Computed values

## N-precovered Rh(111) (6.0 × 10¹⁴ N cm⁻²): N₂* → 2 N*, cell cross-section 1.01 nm^2
harmonic transition-state theory on r²SCAN+rVV10//rev-vdW-DF2 results
remark: the same calculation in rev-vdW-DF2 missed its lab check on clean surfaces' barriers; the layer has a lower arrangement that the search missed; the slab's lower magnetic state isn't used
log10 of the forward rate constant in s⁻¹ (200 °C): -21.1
log10 of the forward rate constant in s⁻¹ (300 °C): -15.4
log10 of the forward rate constant in s⁻¹ (400 °C): -11.4
log10 of the reaction probability per collision from the gas (300 °C, if the layer doesn't block it): -24.9

## the reaction MoCl2* → MoCl* + Cl* on Mo(110) precovered with 7.1 Cl per nm², 1.12 nm² cell
harmonic transition-state theory on r²SCAN+rVV10//rev-vdW-DF2 results
remark: the same calculation in rev-vdW-DF2 missed its lab check on clean surfaces' barriers; the layer rearranges into a higher form than its reference, and a lower one may exist; the saddle has no imaginary mode on a rigid slab
log10 of the forward rate constant in s⁻¹ (200 °C): 6.8
log10 of the forward rate constant in s⁻¹ (300 °C): 7.8
log10 of the forward rate constant in s⁻¹ (400 °C): 8.5
log10 of the backward rate constant in s⁻¹ (300 °C, per site at unit coverages): 6.3

## surface reaction CH₂NH(a) → CH₂(a) + NH(a) on NiSi(010) terminated by both Ni and Si atoms (cell with b < a < c)
harmonic transition-state theory on r²SCAN+rVV10//rev-vdW-DF2 results
remark: the same calculation in rev-vdW-DF2 missed its lab check on barriers
log10 of the forward rate constant in s⁻¹ (200 °C): -5.7
log10 of the forward rate constant in s⁻¹ (300 °C): -2.3
log10 of the forward rate constant in s⁻¹ (400 °C): 0.1
log10 of the backward rate constant in s⁻¹ (300 °C, per site at unit coverages): -8.6
log10 of the reaction probability per collision from the gas (300 °C): 0.0

## CH₂OH* → CH₂* + OH* on the N-terminated ε-TaN(10-11) surface
harmonic transition-state theory on r²SCAN+rVV10//rev-vdW-DF2 results
remark: the same calculation in rev-vdW-DF2 missed its lab check on barriers
log10 of the forward rate constant in s⁻¹ (200 °C): 8.9
log10 of the forward rate constant in s⁻¹ (300 °C): 9.6
log10 of the forward rate constant in s⁻¹ (400 °C): 10.2
log10 of the backward rate constant in s⁻¹ (300 °C, per site at unit coverages): -11.1

## SiH₂N(CH₃)₂* → N(CH₃)₂* + SiH₂* on the Si-terminated HfSi(210) surface (b < c < a)
harmonic transition-state theory on optB88-vdW//rev-vdW-DF2 results
remark: the same calculation in rev-vdW-DF2 missed its lab check on barriers
log10 of the forward rate constant in s⁻¹ (200 °C): 5.4
log10 of the forward rate constant in s⁻¹ (300 °C): 6.9
log10 of the forward rate constant in s⁻¹ (400 °C): 7.9
log10 of the backward rate constant in s⁻¹ (300 °C, per site at unit coverages): 8.1

## the reaction CH2N* → CH2* + N* on Ir(111)
harmonic transition-state theory on r²SCAN+rVV10//rev-vdW-DF2 results
remark: the same calculation in rev-vdW-DF2 missed its lab check on barriers
log10 of the forward rate constant in s⁻¹ (200 °C): -4.3
log10 of the forward rate constant in s⁻¹ (300 °C): -1.1
log10 of the forward rate constant in s⁻¹ (400 °C): 1.1
log10 of the backward rate constant in s⁻¹ (300 °C, per site at unit coverages): -1.2

## reaction AlH3(N(CH3)3)* → AlH2(N(CH3)3)* + H* on Al-terminated γ-TiAl(110)
harmonic transition-state theory on RPBE//rev-vdW-DF2 results
log10 of the forward rate constant in s⁻¹ (200 °C): 10.4
log10 of the forward rate constant in s⁻¹ (300 °C): 10.9
log10 of the forward rate constant in s⁻¹ (400 °C): 11.3
log10 of the backward rate constant in s⁻¹ (300 °C, per site at unit coverages): 8.4
log10 of the reaction probability per collision from the gas (300 °C): 0.0

## the reaction SiIN(C(CH3)(NCH(CH3)2))(CH(CH3)2)* → SiN(C(CH3)(NCH(CH3)2))(CH(CH3)2)* + I* on Co/Si-terminated CoSi(100)
harmonic transition-state theory on RPBE//rev-vdW-DF2 results
log10 of the forward rate constant in s⁻¹ (200 °C): 12.9
log10 of the forward rate constant in s⁻¹ (300 °C): 13.0
log10 of the forward rate constant in s⁻¹ (400 °C): 13.0
log10 of the backward rate constant in s⁻¹ (300 °C, per site at unit coverages): 10.5